DFT results

DFT-PBE run on orthorhombic Ca3IrN3 [Cmcm] finished: average volume per atom = 15.8 Å³/atom
hybrid DFT (HSE06) run on tetragonal Ba2BiO3I [P4/nmm] finished: calculated bandgap = 1.86 eV